Computed values

Calculations on L12 FeNi3 with DFT (PBE) (remark: doubtful: it includes the strain energy of another functional's geometry) yield an energy of mixing from Ni and Fe in the Fm-3m structure of -156.7 meV/atom.
With SCAN, we obtain for L12 Fe3Ni (#221) (remark: doubtful: it includes the strain energy of another functional's geometry) an energy of mixing from Ni and Fe in the Fm-3m structure of -170.9 meV/atom.